Simulation summary

Ba2O3 (space group I41/amd)
functional: r2SCAN
formation energy per atom: -2.3 eV per atom